DFT results

tetragonal YNi2GeP (I4mm, tetragonal), lattice parameters set to YRu2GeP values by r2SCAN -> density of electronic states g(E) within roughly 0.2 eV on either side of the Fermi level 0.443 states/eV per atom, polarization-averaged intraband plasma energy 4.783 eV, in-plane Drude plasma frequency 4.241 eV, unscreened plasma frequency along c 5.715 eV, directionally averaged resistivity–mean free path product 12.91 10⁻¹⁶ Ω m², ρλ perpendicular to the c-axis 15.22 10⁻¹⁶ Ω m²
tetragonal InAu5Al (P4/mmm, tetragonal) by OFR2 -> density of electronic states g(E) within roughly 0.2 eV on either side of the Fermi level 0.287 states/eV per atom
cubic Rb2TaCl6 (Fm-3m, cubic) by PBEsol -> density of electronic states g(E) within roughly 0.2 eV on either side of the Fermi level 0.996 states/eV per atom, Hill-averaged shear modulus GH 7.46 GPa, isotropic Young's modulus in the Voigt–Reuss–Hill (VRH) scheme 18.92 GPa, elastic stiffness constant C11 20.88 GPa, elastic stiffness constant C12 9.95 GPa, elastic stiffness constant C44 9.20 GPa
tetragonal LaMo2Ga2C (P4/mmm, tetragonal) by LDA -> density of electronic states g(E) within roughly 0.2 eV on either side of the Fermi level 0.470 states/eV per atom
tetragonal AuCu5 (P4/mmm, tetragonal) by PBEsol -> density of electronic states g(E) within roughly 0.2 eV on either side of the Fermi level 0.279 states/eV per atom, polarization-averaged intraband plasma energy 8.078 eV, in-plane Drude plasma frequency 7.947 eV, unscreened plasma frequency along c 8.333 eV, directionally averaged resistivity–mean free path product 7.885 10⁻¹⁶ Ω m², ρλ perpendicular to the c-axis 7.899 10⁻¹⁶ Ω m²
trigonal Hf2SnS3Te3 (P3m1, trigonal) by HSE06 -> density of electronic states g(E) within roughly 0.2 eV on either side of the Fermi level 0.162 states/eV per atom
orthorhombic Hf3BN2 (Immm, orthorhombic), -1.5% biaxial strain parallel to (001) by HSE03 -> density of electronic states g(E) within roughly 0.2 eV on either side of the Fermi level 0.192 states/eV per atom, energy difference ΔE with respect to the unstrained lattice 9.819 meV atom⁻¹, mean biaxial stress (tension positive) -8.688 GPa
Pt2AuZn3 (P4/mmm) by r2SCAN+D3(BJ)-ATM -> density of electronic states g(E) within roughly 0.2 eV on either side of the Fermi level 0.247 states/eV per atom
hexagonal Cu3Al5 (P-6m2, hexagonal) by rSCAN -> density of electronic states g(E) within roughly 0.2 eV on either side of the Fermi level 0.248 states/eV per atom
L12 HfPt3 by TM -> density of electronic states g(E) within roughly 0.2 eV on either side of the Fermi level 0.058 states/eV per atom
tetragonal HfTi3 (P4/mmm, tetragonal) by PBEsol+SOC -> density of electronic states g(E) within roughly 0.2 eV on either side of the Fermi level 1.710 states/eV per atom, ⟨vF⟩ 3.150 10⁵ m/s
tetragonal ScRh2NiB (P4/mmm, tetragonal), -1.5% biaxial strain parallel to (110) by TM -> density of electronic states g(E) within roughly 0.2 eV on either side of the Fermi level 0.063 states/eV per atom, mean biaxial stress (tension positive) -5.520 GPa